Simulation summary

## Σ37 (743)[-111] symmetric tilt grain boundary in bcc Nb
DFT-r2SCAN results
remark: not checked against measurements; may depend on the cell's size
Griffith work of fracture to the crystal's plain, relaxed surfaces: 4.30 J m-2

## the Σ3 (55-1)/(117)[1-10] asymmetric tilt grain boundary in diamond-cubic C
DFT-r2SCAN results
remark: not checked against measurements; the boundary was relaxed in a higher electronic state
Griffith work of fracture to the crystal's plain, relaxed surfaces: 7.87 J m-2

## the Σ21 (541)[-111] symmetric tilt grain boundary in fcc Al
DFT-r2SCAN results
remark: not checked against measurements
Griffith work of fracture to the crystal's plain, relaxed surfaces: 1.64 J m-2
bulk work of separation W_sep for the same planes as the GB: 2.24 J m-2

## the Σ57 (445)[1-10] symmetric tilt grain boundary in bcc W
DFT-r2SCAN results
remark: not checked against measurements
Griffith work of fracture to the crystal's plain, relaxed surfaces: 5.10 J m-2
bulk work of separation W_sep for the same planes as the GB: 7.80 J m-2